Simulation summary

A neutral Ni-site vacancy (10-fold site) in Ni$_7$GaP$_2$ (I4/mmm) (supercell size: 50 atoms) was studied in PBEsol, where its density of states within about 0.4 eV of the Fermi level equals 0.544 states/eV per atom. Within HSE06, Y$_3$IrRhPtZn$_3$ (P3) is found to have a density of states within about 0.4 eV of the Fermi level of 0.467 states/eV per atom. Ta substituting for Hf in HfFe4Pt (F-43m) (1 in 4) was studied in PBEsol, where its density of states within about 0.4 eV of the Fermi level equals 0.968 states/eV per atom, its spin polarisation near the Fermi level equals -19.81 %, its net spin moment of the cell equals 29.99 μB and its largest spin moment on one atom equals 1.972 μB. Within HSE06, ZrNi$_2$Cu (I4/mmm) is found to have a density of states within about 0.4 eV of the Fermi level of 0.316 states/eV per atom. Hf$_3$TaN$_4$ (Pmm2) was studied in r2SCAN, where its density of states within about 0.4 eV of the Fermi level equals 0.310 states/eV per atom. Within N12, a neutral H interstitial in Ca3Mg2Ga4 (C2/m) (27-atom cell) is found to have a density of states within about 0.4 eV of the Fermi level of 0.456 states/eV per atom. Within TM, Zn on the Sn site in ordered Sr$_{0.5}$Ca$_{0.5}$Ni$_2$Sn (P-6m2) (Zn doping level: 12.5%) is found to have a density of states within about 0.4 eV of the Fermi level of 0.672 states/eV per atom. Ca substituting for Y in YScB4 (P6/mmm) (1 in 9) was studied in HSE06, where its density of states within about 0.4 eV of the Fermi level equals 0.228 states/eV per atom.